Computed values

Mn3Fe7B10 [Pccn] by r2SCAN -> density 6.53 g/cm³, formation energy ΔE_cp relative to the most competing phases 184 meV/atom, atomization energy per atom 5.37 eV per atom, electronic DOS g(E_F) 0.39 per eV per atom
TaPt2 [Cmcm] by r2SCAN -> density 19.62 g/cm³, formation energy ΔE_cp relative to the most competing phases -64 meV/atom, atomization energy per atom 7.26 eV per atom, electronic DOS g(E_F) 0.35 per eV per atom
Bi2NiO4 [P42/mbc] by r2SCAN -> density 8.15 g/cm³, atomization energy per atom 4.16 eV per atom
TiV4W8Hg2 [P21/c] by r2SCAN -> density 14.45 g/cm³, formation energy ΔE_cp relative to the most competing phases 28 meV/atom, atomization energy per atom 5.93 eV per atom, electronic DOS g(E_F) 0.51 per eV per atom
Fe2Ir3 [R-3m] by r2SCAN -> density 16.92 g/cm³, formation energy ΔE_cp relative to the most competing phases 88 meV/atom, atomization energy per atom 6.22 eV per atom, electronic DOS g(E_F) 0.88 per eV per atom
Hf3Ni3Sb4 [I-43d] by r2SCAN -> density 10.79 g/cm³, formation energy ΔE_cp relative to the most competing phases 52 meV/atom, atomization energy per atom 4.93 eV per atom
Bi2Mg8O11 [C2] by r²SCAN+U -> density 5.53 g/cm³, formation energy ΔE_cp relative to the most competing phases 30 meV/atom
Lu6PdGe2Si8 [Pmm2] by r2SCAN -> density 8.01 g/cm³, formation energy ΔE_cp relative to the most competing phases 28 meV/atom, atomization energy per atom 5.11 eV per atom, electronic DOS g(E_F) 0.39 per eV per atom
LiTa(BO3)2 [R-3] by r2SCAN -> density 5.15 g/cm³, formation energy ΔE_cp relative to the most competing phases 61 meV/atom, atomization energy per atom 6.62 eV per atom
rhombohedral perovskite LaCoO3 by r²SCAN+U -> density 7.32 g/cm³, formation energy ΔE_cp relative to the most competing phases -27 meV/atom; vs measured: density 7.3 g/cm³ (perovskite, from unit-cell volume)
Y2IrO6 [P21/c] by r2SCAN -> density 6.60 g/cm³, formation energy ΔE_cp relative to the most competing phases 38 meV/atom, atomization energy per atom 6.07 eV per atom
Be3CdPo4 [I-42m] by r2SCAN -> density 7.18 g/cm³, formation energy ΔE_cp relative to the most competing phases 33 meV/atom, atomization energy per atom 2.80 eV per atom
InNbMoO7 [P-3] by r²SCAN+rVV10 -> density 4.89 g/cm³, formation energy ΔE_cp relative to the most competing phases 129 meV/atom, atomization energy per atom 5.78 eV per atom
Zr3(CN2)N3 [R3m] by r2SCAN -> density 5.23 g/cm³, formation energy ΔE_cp relative to the most competing phases 179 meV/atom, atomization energy per atom 6.67 eV per atom, electronic DOS g(E_F) 0.10 per eV per atom
MgBeSe2 [I-42d] by r²SCAN+rVV10 -> density 3.76 g/cm³, formation energy ΔE_cp relative to the most competing phases 53 meV/atom, atomization energy per atom 3.93 eV per atom
NiAs-type NiBi [P63/mmc] by r2SCAN -> density 11.56 g/cm³, atomization energy per atom 3.44 eV per atom, electronic DOS g(E_F) 0.626 per eV per atom
La2O(O2)2 [C2/m], spin polarization neglected by r2SCAN -> density 5.91 g/cm³, atomization energy per atom 5.78 eV per atom
RuPt [R-3m] by OFR2 -> density 17.28 g/cm³, electronic DOS g(E_F) 1.45 per eV per atom
Hf12Mo4N15 [P4/mmm] by r2SCAN -> density 12.67 g/cm³, formation energy ΔE_cp relative to the most competing phases 105 meV/atom, atomization energy per atom 7.05 eV per atom, electronic DOS g(E_F) 0.32 per eV per atom
BaLaAu3 [Cmcm] by r2SCAN -> density 10.16 g/cm³, formation energy ΔE_cp relative to the most competing phases 1 meV/atom, atomization energy per atom 4.10 eV per atom, electronic DOS g(E_F) 0.52 per eV per atom
KScTe2 [Fd-3m] by r²SCAN+rVV10 -> density 4.44 g/cm³, atomization energy per atom 3.96 eV per atom
CsYTe4 [P4/nbm] by r²SCAN+rVV10 -> density 5.48 g/cm³, formation energy ΔE_cp relative to the most competing phases -11 meV/atom, atomization energy per atom 3.64 eV per atom
LiSr2Mg2AlN4 [P21/c] by r2SCAN -> density 3.84 g/cm³, formation energy ΔE_cp relative to the most competing phases 33 meV/atom, atomization energy per atom 4.10 eV per atom
Nb5Pb2Te2 [I4/mmm] by r²SCAN+rVV10 -> density 9.13 g/cm³, atomization energy per atom 5.16 eV per atom, electronic DOS g(E_F) 0.586 per eV per atom
ilmenite-type NaNbO3 [R-3] by PBEsol -> density 4.25 g/cm³; vs measured: NaNbO3 (orthorhombic, Pbcm): density 4.55 g/cm³
Ta3Ga2C2 [P-3m1] by r2SCAN -> density 11.84 g/cm³, formation energy ΔE_cp relative to the most competing phases 15 meV/atom, atomization energy per atom 6.93 eV per atom, electronic DOS g(E_F) 0.25 per eV per atom
LaYO2 [R-3m] by PBEsol -> density 5.77 g/cm³, formation energy ΔE_cp relative to the most competing phases 142 meV/atom, electronic DOS g(E_F) 0.26 per eV per atom
NiRh3Si4 [R3] by r2SCAN -> density 7.99 g/cm³, formation energy ΔE_cp relative to the most competing phases 54 meV/atom, atomization energy per atom 5.66 eV per atom, electronic DOS g(E_F) 0.29 per eV per atom
Sc6Ti21C26 [Fm-3m] by r2SCAN -> density 4.60 g/cm³, formation energy ΔE_cp relative to the most competing phases 56 meV/atom, atomization energy per atom 6.90 eV per atom, electronic DOS g(E_F) 0.19 per eV per atom
ZnPtV2O8 [C2/m] by r²SCAN+U -> density 5.55 g/cm³, formation energy ΔE_cp relative to the most competing phases 8 meV/atom
Fe3AlN4 [P-4m2] by r2SCAN -> density 4.78 g/cm³, formation energy ΔE_cp relative to the most competing phases 32 meV/atom, atomization energy per atom 5.08 eV per atom
Y8Co4PdSi4I7 [R3m] by r²SCANh -> density 5.06 g/cm³, formation energy ΔE_cp relative to the most competing phases 78 meV/atom